According to RPBE, the (110) surface of Ir2VO6 (space group P42/mnm) has an adsorption energy of whole CH4 in RPBE of -0.09 eV. At the RPBE level, a (0001) slab of Y5Ge3 (yttrium germanide) (space group P6_3/mcm, #193) shows an adsorption energy of whole CH4 in RPBE of -0.09 eV.